DFT results

[r2SCAN] amorphous InGaZnO4 of low density (5.53 g/cm³), Zn atom (bonded to 6 O; to 4 O without the defect; 3.44 Å from the defect) at an O vacancy (charge +2; the missing O was bonded to 1 In and 3 Zn; nearest metals Zn at 2.1 Å, In at 2.2 Å, Zn at 2.7 Å, Zn at 2.8 Å and Ga at 3.3 Å) (remark: such values missed their lab check; a learned potential made the glass): quadrupole coupling C_Q of ⁶⁷Zn = 19.8 MHz, field-gradient asymmetry η = 0.26